DFT results

According to PET-OMat-S (machine-learned potential), a (112̄0) slab of FeCo₆Pd intermetallic (space group P3m1, No. 156) (3.8 Å thick) has a surface energy of 2.25 J/m².